r2SCAN meta-GGA predicts that Pd substituting for Li in RbLiCdS2 in I-4m2 (1 in 5) has a cell parameter a of 4.181 Å, a cell length c of 14.03 Å, an average of the 4 shortest interatomic distances from the doping site of 2.643 Å and a per-atom volume change ΔV/V_0 of 0.543 %. r2SCAN meta-GGA predicts that Si substituting for P in Al2PBi in I-42d (1 in 8) has a cell parameter a of 5.904 Å, a cell length c of 11.84 Å, an average of the 4 shortest interatomic distances from the doping site of 2.457 Å and a per-atom volume change ΔV/V_0 of 0.810 %. r2SCAN meta-GGA gives RbCdInCl6 in P312 a cell parameter a of 6.712 Å, a cell length c of 7.309 Å, a mass per unit volume of 3.060 g/cc, an average nearest-neighbour interatomic distance of 2.633 Å and a min. internuclear distance of 2.537 Å. r2SCAN meta-GGA predicts that CuPt-ordered GaP₀.₅As₀.₅ in No. 160 has a cell parameter a of 3.931 Å and a cell length c of 19.26 Å. r2SCAN meta-GGA gives Ti2Pt2Pd in P4/mbm a cell parameter a of 7.319 Å and a cell length c of 2.985 Å. GGA-PBEsol gives Si incorporated on the C sublattice (SiC) (next to 2 Ta, 1 W and 3 Zr) in Zr₃Ta₂WC₆ in No. 1 (1 in 18) a cell parameter a of 3.241 Å, a unit cell dimension b of 6.468 Å, a cell length c of 7.199 Å, an average of the 6 shortest interatomic distances from the doping site of 2.450 Å and a per-atom volume change ΔV/V_0 of 2.918 %. r2SCAN meta-GGA predicts that Ga incorporated on the Hg sublattice (GaHg) (next to 1 Se and 3 Te) in ordered HgSe₀.₁₂₅Te₀.₈₇₅ in No. 111 (6.25% Ga) has a cell parameter a of 6.532 Å, a cell length c of 12.98 Å, an average of the 4 shortest interatomic distances from the doping site of 2.640 Å and a per-atom volume change ΔV/V_0 of -0.298 %. r2SCAN meta-GGA gives Sr₃PdSn₃Bi₂ in No. 157 a cell parameter a of 8.261 Å and a cell length c of 4.605 Å. r2SCAN meta-GGA gives Bi substituting for Se (next to 4 Zn) in Cd2Zn2SSe3 in P3m1 (1 in 12) a cell parameter a of 4.129 Å, a cell length c of 13.74 Å, an average of the 4 shortest interatomic distances from the doping site of 2.668 Å and a per-atom volume change ΔV/V_0 of 1.988 %. r2SCAN meta-GGA gives Sn substituting for Al (3-fold site) in YAl3C3 in P63/mmc (1 in 18) a cell parameter a of 3.439 Å, a cell length c of 17.29 Å, an average of the 3 shortest interatomic distances from the doping site of 2.104 Å and a per-atom volume change ΔV/V_0 of 1.347 %. r2SCAN+D3(BJ) predicts that S incorporated on the Cl sublattice (SCl) in rhombohedral YOCl (1 in 8) has a cell parameter a of 3.794 Å, a cell length c of 27.68 Å, an average of the 3 shortest interatomic distances from the doping site of 2.792 Å and a per-atom volume change ΔV/V_0 of -0.279 %. GGA-PBEsol gives MnFe₂Co₂Ni₇ in No. 123 a cell parameter a of 3.476 Å and a cell length c of 10.59 Å. r2SCAN meta-GGA gives Hg incorporated on the Cd sublattice (HgCd) in BaPt₂Cd₄ in No. 136 (1 in 16) a cell parameter a of 8.459 Å, a cell length c of 4.449 Å, an average of the 9 shortest interatomic distances from the doping site of 3.013 Å and a per-atom volume change ΔV/V_0 of 0.158 %. r2SCAN meta-GGA predicts that Sr incorporated on the La sublattice (SrLa) in CaLa₂CoBi in No. 10 (1 in 12) has a cell parameter a of 5.096 Å, a unit cell dimension b of 5.174 Å, a cell length c of 5.577 Å, an average of the 2 shortest interatomic distances from the doping site of 2.900 Å and a per-atom volume change ΔV/V_0 of 0.839 %. r2SCAN meta-GGA predicts that Cu substituting for Ru in YRu2Ga2B in P4/mmm (1 in 8) has a cell parameter a of 4.146 Å, a cell length c of 5.426 Å, an average of the 2 shortest interatomic distances from the doping site of 2.056 Å and a per-atom volume change ΔV/V_0 of -0.322 %. r2SCAN meta-GGA gives Cd incorporated on the Hg sublattice (CdHg) (site 1 of 2) in BeHg₆Te₇ in No. 146 (1 in 12) a cell parameter a of 12.01 Å, a cell length c of 11.15 Å, an average of the 4 shortest interatomic distances from the doping site of 2.835 Å and a per-atom volume change ΔV/V_0 of -0.100 %.